First-principles data

DFT (PBE) gives a (100)-oriented surface of ordered SnS0.5Se0.5 (Pmn2_1) (6.2-Å-thick slab) a ⟨d_NN⟩ of 2.570 Å, a geometric slab thickness excluding atomic radii of 3.969 Å and a minimum distance between any two atoms of 2.420 Å.

DFT (PBEsol) predicts that TiNbInC (P-6m2) has a density of states within about 0.2 eV of the Fermi energy of 0.365 states/eV per atom.